Computed values

NbTi8 [I4/mmm] / r2SCAN+rVV10 / formation energy 0.10 eV per atom
Cu2GeS3TeZn (20-1) [Cm] / DFT-r2SCAN (remark: may be polar) / specific surface energy 0.46 J m⁻²
Pd4Au [I4/m] / DFT-r2SCAN / formation energy -0.04 eV per atom
Mg9O24V10 [P-1] / r2SCAN+U with the gap of HSE06, with independent particles / Im(ñ) of the film at 365 nm 0.40 / n (film, λ = 365 nm) 2.11
NPd2Zr4 [Fd-3m] / DFT-r2SCAN / net magnetic moment μ 0.00 μB/atom
AlCuHg2S4 [I-4] / DFT-r2SCAN / formation energy -0.59 eV per atom
TaSbO4 [Pnna] / a calculation of effective masses (r2SCAN on HSE06's structure, without spin-orbit coupling) / splitting between the top two valence bands at the VBM 0.24 eV
AsRh2Sn [P21/c] / G0W0@r2SCAN / inelastic lifetime τ of 2 eV electrons in the G0W0 approximation 10.7 fs / G₀W₀ IMFP for 2 eV electrons 4.7 nm / G₀W₀ IMFP for 5 eV electrons 1.2 nm / hot-hole lifetime at 2 eV (G0W0) 8.5 fs / hot-hole inelastic mean free path λh at 2 eV from one-shot GW 1.1 nm